compound; space group; system; theory; calculated band gap [eV]; experiment
Al3RhW2; R-3m, #166; -; LDA; 0.00; -
BaSi4O9; C2, #5; -; HISS; 7.11; -
sodium oxide; Fd-3m, #227; -; TASK; 2.90; -
MgNb2Pt9; P4/mmm; -; HISS; 0.00; -
Zn3AuSr4; Pmm2, #25; -; HISS+SOC; 0.00; -
Zn4Mg2S5Te; P3, #143; -; HSE06; 3.38; -
Hf6CoSe2; P-62m; +2.4% uniaxial strain along [1-100]; HSE06; 0.00; -
ZrHf2GeS8; Cmmm, #65; -; rMGGAC; 0.00; -
CNb2; P-3m1, #164; with the lattice vectors of CV2; LAK; 0.00; unstrained NbC0.5 (alloy, orthorhombic): band gap 0 eV (a metal, no gap)
Ni4CaSrF12; C2/m, #12; (001)-plane biaxial strain: +1%; HSE06; 6.32; -
InScS2; R3m, #160; pressure: 3 GPa; vdW-DF2; 0.51; -
Au5Fe2Si; Pbam, #55; with the lattice vectors of Fe2Rh5Si; r2SCAN; 0.00; -
Ni5Fe4; I4/m, #87; pressure: 10 GPa; PBEsol+DMFT; 0.00; -
chlorine; Cmce, #64; pressure: 1.5 GPa; RS-DDH; 5.20; -
TaTlCsCl6; P3m1, #156; (0001)-plane biaxial strain: -1.5%; LDA; 0.00; -
ScNi4Li; F-43m; on the lattice of ScNi4Cu; HSE06; 0.00; -
Al5CoRu5Nb; I-4m2, #119; pressure: 6 GPa; HSE06; 0.00; -
ScGe3O6H3; R3m; -; WC; 1.89; -
MgLa2HfO6; R3; -; DD-r²SCANH; 7.14; -
iron(III) bromide; R-3, #148; pressure: 0.5 GPa; HSE06; 2.40; -
carbon ditelluride; P4_2/mnm, #136; pressure: 8 GPa; HSE06+D3(BJ); 0.00; -
ErZrCo2; Fm-3m; -1.5% biaxial strain in the (110) plane; HSE06; 0.00; -
AlGa2Ni4Y; R-3m, #166; -; HISS; 0.00; -
LaAlSe2; Cm; -; r²SCAN0; 1.65; -